At the HSE level, SnMn3Nb2 (R-3m, rhombohedral) (remark: doubtful) shows an E_form of 0.16 eV/atom.